{"formula": "cubic CaRuO₃", "sg": "Pm3̄m, #221", "xc": "PBEsol+SOC", "net spin moment [μB/atom]": 0.27}
{"formula": "anti-CdI2-type Ti₂O", "sg": "P3̄m1, #164", "case": "ε_[11̄00] = -3%, uniaxial", "xc": "GFN1-xTB (tight binding)", "density of electronic states g(E) within roughly 0.2 eV on either side of the Fermi level [states/eV per atom]": 2.275, "mean carrier speed at the Fermi energy [10⁵ m/s]": 0.781, "total energy per atom referenced to zero strain [meV/atom]": 6.565, "σ (uniaxial, tension positive) [GPa]": -5.719}
{"formula": "Sn3Si2C3", "sg": "Fmm2", "case": "on the lattice of Ge3Si2C3", "xc": "OFR2", "density of electronic states g(E) within roughly 0.2 eV on either side of the Fermi level [states/eV per atom]": 0.087}
{"formula": "cubic KBaSb", "sg": "F4̄3m, #216", "xc": "HSE", "lattice parameter along the a axis [Å]": 8.243, "theoretical density [g cm⁻³]": 3.536, "avg. NN distance r_NN [Å]": 3.569}
{"formula": "orthorhombic SiCl₃At", "sg": "Pmn2₁, #31", "case": "in the unit cell of SiBr₃At", "xc": "r²SCAN+D3(BJ)", "remark": "doubtful", "hole effective mass m_h* harmonically averaged over directions [m₀]": 3.136}
{"formula": "monoclinic MgBi₂O₄", "sg": "C2/m, #12", "case": "at a pressure of 1.5 GPa", "xc": "HSE", "calculated min. direct gap [eV]": 3.301}
{"formula": "Ga2SbPAs2", "sg": "Imm2", "xc": "GGA-PBEsol", "enthalpy of formation [eV per atom]": 0.01}
{"formula": "rhombohedral IrCo₃Ni₃", "sg": "R3m, #160", "xc": "SevenNet-0 (machine-learned potential)", "bulk elastic modulus [GPa]": 248}
{"formula": "tetragonal AgInSe₂", "sg": "P4₂/m, #84", "xc": "vdW-DF2", "hole effective mass m_h* harmonically averaged over directions [m₀]": 1.248}
{"formula": "trigonal SbSe₂", "sg": "P3̄m1, #164", "xc": "revTPSS", "remark": "doubtful: it includes the strain energy of another functional's geometry", "energy relative to the C2/m phase [meV/atom]": 59.71}
{"formula": "FeBi2O6", "sg": "Pnnm", "case": "at 5 GPa", "xc": "r²SCAN", "density of electronic states g(E) within roughly 0.4 eV on either side of the Fermi level [states/eV per atom]": 0.278, "DOS spin polarization near E_F [%]": -9.86, "maximum local spin moment [μ_B]": 1.988}
{"formula": "tetragonal ZrCoZn₅", "sg": "P4/mmm, #123", "case": "ε_biax = -2.4% in the (001) plane, all other strains zero", "xc": "SCAN+rVV10", "density of electronic states g(E) within roughly 0.2 eV on either side of the Fermi level [states/eV per atom]": 0.614}
{"formula": "trigonal Hg₂Cd₄S₃Se₃", "sg": "P3m1, #156", "xc": "r²SCAN", "conduction-band effective mass [m₀]": 0.06}
{"formula": "rhombohedral Nb₄W₂CoNi", "sg": "R3̄m, #166", "case": "(0001) in-plane biaxial strain of +2%", "xc": "MACE-MPA-0 (machine-learned potential)", "total energy per atom referenced to zero strain [meV/atom]": 11.38, "average in-plane stress (σ_xx + σ_yy)/2 (tensile > 0) [GPa]": 5.673}
{"formula": "tetragonal Y₂O₂Te", "sg": "I4/mmm, #139", "case": "(110) in-plane biaxial strain of +1%", "xc": "r²SCAN", "min. optical phonon freq. at Γ (imag. as negative) [1/cm]": 56.31, "average high-frequency dielectric constant": 6.278, "directionally averaged long-wavelength refractive index": 2.506}
{"formula": "trigonal MgHf₂Ni₄Al", "sg": "P3̄m1, #164", "case": "ε_biax = +1% in the (101̄0) plane, all other strains zero", "xc": "GGA-PBEsol", "density of electronic states g(E) within roughly 0.2 eV on either side of the Fermi level [states/eV per atom]": 0.636, "total energy per atom referenced to zero strain [meV/atom]": 2.818, "average in-plane stress (σ_xx + σ_yy)/2 (tensile > 0) [GPa]": 3.244}